| compound | case | method | remark | q_ads (Bader) [e] | adsorption-induced work function shift Δφ [eV] | top harmonic vibrational frequency of the adsorbed species [1/cm] |
|---|---|---|---|---|---|---|
| SiH4 on Si-terminated Mo3Si(110) with 8.9 Cl atoms per nm² preadsorbed | 1.35 nm² cell | rev-vdW-DF2 | - | 0.01 | -0.05 | 2181 |
| SiHCl2 on Si-precovered (15.6 nm⁻²), Si-terminated NiSi2(111) | 1.15 nm² cell | rev-vdW-DF2 | the surface itself rearranges; the layer rearranges into a lower form than its reference | -0.12 | -0.09 | 2166 |